Calculated properties

formula, symmetry, case, method, remark, γ_surf [J/m^2], expt.
lead sulphide(101̄0) slab, "P6₃mc, no. 186", t_film = 7.1 Å, PBE, -, 0.23, -
BiGa₂Sb(112̄0) slab, "R3m, no. 160", t_film = 9.0 Å, PBE, -, 0.36, -
B2 FeRh, Pm-3m, "(110) surface, 8.4 Å film", PW91, doubtful: it includes the strain energy of another functional's geometry, 1.86, -
rock-salt scandium monosulphide(001) slab, "Fm3̄m, no. 225", t_film = 15.4 Å, SevenNet-0 (machine-learned potential), -, 0.47, -
tin(II) sulfide(110) slab, "Pnma, no. 62", t_film = 9.4 Å, PBE, doubtful: it includes the strain energy of another functional's geometry, 0.31, -
As₂Ni₂Sr(101) slab, "I4/mmm, no. 139", t_film = 7.7 Å, rVV10, doubtful: it includes the strain energy of another functional's geometry, 0.82, -
MgS₂Sn(110) slab, "P4/mmm, no. 123", t_film = 8.4 Å, PBE, -, 0.19, -
GeSiO4, P-421m, "(100) surface, 8.7 Å film", MACE-MPA-0+D3(BJ) (machine-learned potential), -, 1.39, -
ω-Zr, P6/mmm, "(0001) surface, 14.5 Å film", ADP (force field), -, 1.28, "Zr (α (hcp), P63/mmc): mean surface energy 1.9 J/m²"
Cd₅S₂SeTe₂(112̄0) slab, "R3m, no. 160", t_film = 8.7 Å, PBEsol, -, 0.26, -
NbO₅Ta(010) slab, "P2₁/m, no. 11", t_film = 9.6 Å, r2SCAN, -, 0.88, -
layered hexagonal aluminium nitride(112̄0) slab, -, t_film = 6.6 Å, PET-OMat-S (machine-learned potential), -, 1.99, -
Al₂NP(112̄0) slab, "P3m1, no. 156", t_film = 5.2 Å, r2SCAN, -, 0.80, -
As₂Ga₄PSb(010) slab, "Cm, no. 8", t_film = 10.3 Å, PET-OMat-S (machine-learned potential), -, 0.49, -
ordered Zr₀.₅Ti₀.₅O₂(100) slab, "Pmn2₁, no. 31", t_film = 3.9 Å, SevenNet-l3i5 (machine-learned potential), -, 0.38, -
KHg2, Imma, "(110) surface, 10.8 Å film", r²SCAN+D3(BJ), doubtful: it includes the strain energy of another functional's geometry, 0.42, -
C₂TaV(110) slab, "P4/mmm, no. 123", t_film = 4.3 Å, r²SCAN+SOC, -, 1.69, -
ordered Sc₀.₇₅Al₀.₂₅N(010) slab, "C2/m, no. 12", t_film = 7.7 Å, r²SCAN+D3(BJ), doubtful: it includes the strain energy of another functional's geometry, 3.27, -
Ag₂CuSn(100) slab, "P2₁/m, no. 11", t_film = 4.9 Å, r²SCAN+SOC, doubtful: it includes the strain energy of another functional's geometry, 0.66, -
gadolinium oxyselenide(112̄0) slab, "P3̄m1, no. 164", t_film = 3.9 Å, MACE-MPA-0+D3(BJ) (machine-learned potential), -, 1.33, -
Co₂NiSi₆(101) slab, "I4/mmm, no. 139", t_film = 11.1 Å, PBE, -, 1.57, -
L12 MgAg3, Pm-3m, "(111) surface, 9.4 Å film", EAM (force field), -, 0.74, -
Heusler MnNi₂Sn(110) slab, -, t_film = 8.6 Å, LDA, doubtful: it includes the strain energy of another functional's geometry, 1.86, -
wolfram(111) slab, -, t_film = 5.5 Å, LDA, doubtful: it includes the strain energy of another functional's geometry, 3.92, "W (bcc, Im-3m): mean surface energy 2.8 J/m²"
Co₄HfSi₄Zr(010) slab, "C2/m, no. 12", t_film = 7.4 Å, PET-OMat-S (machine-learned potential), -, 2.43, -
ordered Hf₀.₅Zr₀.₅N(001) slab, "I4₁/amd, no. 141", t_film = 9.0 Å, PBE, doubtful: it includes the strain energy of another functional's geometry, 1.43, -
N₂ScY(110) slab, "P4/mmm, no. 123", t_film = 9.4 Å, LDA, doubtful: it includes the strain energy of another functional's geometry, 1.23, -
AlGa₃La₂Ni₂(100) slab, "Cmmm, no. 65", t_film = 4.2 Å, PBE, -, 1.18, -
yttrium orthoniobate(001) slab, "P2/c, no. 13", t_film = 8.0 Å, LDA, doubtful: it includes the strain energy of another functional's geometry, 1.48, -
orthorhombic PtSi, Pnma, "(100) surface, 14.0 Å film", PW91, doubtful: it includes the strain energy of another functional's geometry, 1.35, -
anatase titania(110) slab, -, t_film = 12.0 Å, Buckingham (force field), -, 2.20, "TiO2 (anatase, I41/amd): mean surface energy 0.7 J/m²"
MgTe₃(100) slab, "P4̄2₁m, no. 113", t_film = 7.8 Å, RPBE, doubtful: it includes the strain energy of another functional's geometry, -0.16, -